DFT results

## Rh2PdAuNi4Ge4 in I4mm, -0.8% biaxial strain in the (001) plane
r²SCAN results
remark: without LO-TO splitting
highest zone-center phonon: 315 cm-1

## TaN in P-62m, No. 189, +0.8% biaxial strain in the (0001) plane
r²SCAN results
remark: without LO-TO splitting
highest zone-center phonon: 676 cm-1